As4 Ba3 Bi1 [No. 71] (+2.25% uniaxial strain along [001]) was studied in HSE, where its calculated band gap equals 0.00 eV. Within HSE, C6 Ge2 Pb3 Si5 [No. 156] is found to have a calculated band gap of 0.00 eV. Within SG4, Nb2 Re1 S8 W1 [No. 6] is found to have a calculated band gap of 0.00 eV. Ga1 In1 O6 Sc2 [No. 146] (R3 order with 33% unlike pairs) was studied in r²SCAN, where its calculated band gap equals 3.67 eV. Within PBEsol+DMFT, Al8 Fe4 La1 [No. 139] (-1.5% biaxial strain in the (001) plane) is found to have a calculated band gap of 0.00 eV. Within HSE, Cu1 Lu3 O6 [No. 2] (+3% uniaxial strain along [010], other dimensions held) is found to have a calculated band gap of 1.84 eV. S6 Sn1 W1 Zr1 [No. 156] was studied in HSE, where its calculated band gap equals 0.00 eV. Within DD-r2SCANH, KYO2 [P63/mmc] is found to have a calculated band gap of 7.07 eV. Ge1 Pd3 [No. 59] was studied in vdW-DF, where its calculated band gap equals 0.00 eV. Within LDA, MgV2O2F8 [C2/m] (at 1 GPa) is found to have a calculated band gap of 3.19 eV. Within HSE, Bi2 Cs2 Lu2 S1 [No. 139] (+1.6% uniaxial strain along [100]) is found to have a calculated band gap of 0.00 eV. Within HSE06+D3(BJ), Se7 Te1 V1 W3 [No. 156] (remark: doubtful) is found to have a calculated band gap of 0.21 eV. Within optB88-vdW, CsRbIrCl4Br2 [I-4m2] (+3.6% biaxial strain in the (001) plane, other dimensions held) is found to have a calculated band gap of 0.00 eV. Within HSEsol, Au5 Pd4 [No. 12] is found to have a calculated band gap of 0.00 eV. Within DD-r2SCANH, C24H12B2N4S4 [No. 2] (at 0.5 GPa) (remark: doubtful: the k-mesh, or the interpolation on it, may be too coarse) is found to have a calculated band gap of 1.49 eV. C1 Te2 [No. 64] was studied in HISS, where its calculated band gap equals 1.54 eV.